First-principles data

formula	functional	remark	result
CuAu(101) on CaTiO3(100) (orthorhombic perovskite structure)	r2SCAN+rVV10	this method failed a lab check: a work of adhesion's change between two substrates	work of separation 0.79 J/m²; work of adhesion (at most twice the metal's surface energy) 0.79 J/m²; contact angle 116 degrees
Mo3Ni/a-HfO2 interface	DFT-r2SCAN	a learned potential made the glass	work function of the parted electrode 4.167 eV; unrelaxed work of separation 2.417 J/m²
orthorhombic Sb2S3(100)/orthorhombic Bi2S3(100) heterojunction	r2SCAN+rVV10 with HSE06 band edges	-	valence offset (film less substrate) 0.32 eV
crystalline Mo3Tc/a-ZrO2 interface, interfacial oxygen 2 nm⁻²	DFT-r2SCAN	a learned potential made the glass; this method failed its lab check	effective work function 4.125 eV